Computed values

When NiMg2O3 [No. 71] is calculated with PBE0-1/3, the V/N is 9.1 A^3/atom.

When Al2Ge2Se3S [No. 42] is calculated with OFR2, the V/N is 22.1 A^3/atom.

We ran DFT-PBEsol on ZrAgGe2 [P4/nmm] and found that its V/N is 17.5 A^3/atom.

We ran PET-OMAD-S (machine-learned potential) on InSbS4 [No. 12] and found that its V/N is 22.9 A^3/atom.

When Co2NbSi2 [No. 139] is calculated with rMS-RPBEl, the V/N is 12.6 A^3/atom.

We ran DFT-PBEsol on In2Cu2Co [No. 156] (P = 16 GPa) and found that its V/N is 14.2 A^3/atom.

We ran DFT-r2SCAN on PbLi2K2O4 [No. 12] and found that its V/N is 13.5 A^3/atom.

We ran rigid-ion Morse (force field) on Ca3Mn2O5 [Immm] (remark: doubtful: it relaxed to a cell whose proportions differ from the given one's by over 8%) and found that its V/N is 13.1 A^3/atom.

When Ga2InTe2Se [No. 8] (ε_biax = +1.5% in the (001) plane) is calculated with rVV10, the V/N is 32.3 A^3/atom.

When SnSiSSe3 [No. 156] is calculated with rVV10, the V/N is 23.8 A^3/atom.

We ran DFT-PBEsol on Al5As2Sb3 [No. 44] and found that its V/N is 26.5 A^3/atom.

We ran MACE-MPA-0 (machine-learned potential) on AlIrTiMg [No. 216] (ε_biax = +1.6% in the (001) plane) and found that its V/N is 15.5 A^3/atom.

When W3TaN4 [No. 38] is calculated with DFT-PBEsol, the V/N is 10.2 A^3/atom.

When In3ZrHf2 [No. 65] is calculated with DFT-r2SCAN, the V/N is 21.5 A^3/atom.

When VRu2Zn [P4/mmm] (-1% uniaxial strain along [110]) is calculated with MS-B86bl, the V/N is 13.3 A^3/atom.

When AuBaP [No. 194] is calculated with vdW-DF3-opt2, the V/N is 25.6 A^3/atom.

When SnSr4As [No. 63] is calculated with DFT-PBEsol, the V/N is 34.5 A^3/atom.

When Al4CuRh3 [No. 123] is calculated with MACE-MPA-0 (machine-learned potential), the V/N is 13.4 A^3/atom.

We ran PET-OMat-S (machine-learned potential) on D022 vanadium trialuminide [No. 139] and found that its V/N is 14.7 A^3/atom.

We ran PET-OMat-S+D3(BJ) (machine-learned potential) on BiCaNa [No. 216] and found that its V/N is 33.8 A^3/atom.

We ran SevenNet-l3i5 (machine-learned potential) on GeSn9 [No. 160] (ε_biax = -1.5% in the (0001) plane) and found that its V/N is 34.6 A^3/atom.

We ran rigid-ion Morse (force field) on ZnMg2O3 [No. 139] (uniaxially strained by -1.2% along [110]) and found that its V/N is 9.3 A^3/atom.

When zirconium ditelluride [No. 166] (uniaxially strained by -2.4% along [11-20]) is calculated with HSE06+D3(BJ), the V/N is 28.6 A^3/atom.

We ran rMS-RPBEl on Zn2YCa [No. 225] and found that its V/N is 24.0 A^3/atom.